Within HSE06, a Si atom (bonded to 3 O at 1.63 to 1.64 Å and 1 Si at 2.55 Å; 1.4 Å from the defect's centre; 4.5 Å into the amorphous SiO2 from the interface) at an O vacancy (charge 0; 5.5 Å into the amorphous SiO2 from the interface) in a stack of SiO$_2$/Si(110) (remark: one small model of the interface) is found to have a ground-state intrinsic atomic orbital (IAO) charge on the silicon atom of 1.38 e.

Within HSE06, a Si atom (bonded to 3 O at 1.62 to 1.64 Å and 1 C at 1.87 Å; 3.2 Å from the defect's centre; 1.2 Å into the amorphous SiO2 from the interface at the C face (000-1) of 4H-SiC) at interstitial H (charge 0; spin moment 1 μB; 0.3 Å into the amorphous SiO2 from the interface at the C face (000-1) of 4H-SiC) in a stack of SiO$_2$/4H-SiC stack with (0001) and (000-1) interfaces (remark: one small model of the interface) is found to have a ground-state intrinsic atomic orbital (IAO) charge on the silicon atom of 1.67 e.